rhombohedral Gd₂SeI₂ (R3̄m, rhombohedral); r2SCAN+rVV10; net spin moment: 0.00 Bohr magnetons per atom
ZnAl10O16 (R3m); r2SCAN0; net spin moment: 0.00 Bohr magnetons per atom
triclinic AuTaO₄ (P1̄, triclinic); r2SCAN+U; net spin moment: 0.00 Bohr magnetons per atom
Ti5Sn3 (P63/mcm); DFT-r2SCAN; net spin moment: 0.00 Bohr magnetons per atom